Crystal  System  Functional  Remark  W–O bond length, the shortest bond of the W atom [Å]
W on Si's site in a stack of amorphous SiO2 between W(110) electrodes with 1.8 more O per nm²  2.2 Å from the electrode's outer plane at interface 1, at a site bonded to 4 O, 8.8×10¹³ per cm²  r²SCAN  one site in one model; the defect moves or rebonds away from this site; includes another atom's leaving its site  1.85